Ag2ZnSnS3Te (space group Cm), Cm order with 50% unlike pairs; r2SCAN meta-GGA; E_rel (reference: Cm ordering, 100% unlike pairs): 39.51 meV/atom